{"formula": "Ta2VO6", "sg": "P42/mnm", "case": "+3% biaxial strain in the (001) plane, other dimensions held", "xc": "HSE06", "remark": "not the ground state", "net spin moment [μ_B/atom]": 0.33}